DFT results

At the DFT (r2SCAN) level, an O_3≡Si• defect near the SiO<sub>2</sub>/Si(001) interface (model 4) (3.3 Å into the amorphous SiO2 from interface 1, total charge 0, reaction: Si• + H2 → Si-H + H) (remark: one path at one site in one model; the products have a lower arrangement; only H's modes are counted; the same calculation in HSE06 missed its lab check) shows a forward-barrier shift from zero-point motion with hydrogen of -0.105 eV, a ZPE correction to the forward barrier (D) of -0.075 eV, a ZPE(transition state) − ZPE(final state) for hydrogen of -0.053 eV, a zero-point energy correction to the reverse barrier for deuterium of -0.038 eV, a ZPE(final state) − ZPE(initial state), H isotope of -0.052 eV and a ZPE correction to ΔE<sub>rxn</sub> with D in place of H of -0.037 eV.
At the RPBE level, O migration by the vacancy mechanism in rock-salt ZrN [Fm-3m] (path: the lowest for long-range travel, on N's site, paired with a vacancy of N) (remark: a rival form or path lies close; not checked against measurements) shows a migration volume (positive if pressure raises the barrier) of 7.8 Å^3, a biaxial strain sensitivity of the activation energy for migration, (001) plane, tension positive, signed minimum over orientations of -277 meV/%, a strain derivative of the migration barrier for biaxial strain in the (001) plane (tensile positive), maximum over orientations of -130 meV/%, a minimum strain derivative of the migration barrier over orientations, uniaxial stress along [100] (tensile strain positive) of -115 meV/% and a max. dE_m/dε over orientations (uniaxial stress ∥ [100], tensile ε > 0) of 6 meV/%.